r2SCAN run on Ag2HgSiSe3S [Pmn21], (110) surface finished: surface energy = 0.2 J/m^2